Simulation summary

We ran r2SCAN+rVV10 on β-CsPbBr₃ and found that its formation energy per atom is -1.47 eV/atom. We ran r2SCAN meta-GGA on tetragonal niobium nickel germanide NbNi₄Ge₂ (P4₂/mnm, No. 136) and found that its volume is 12.7 A^3/atom.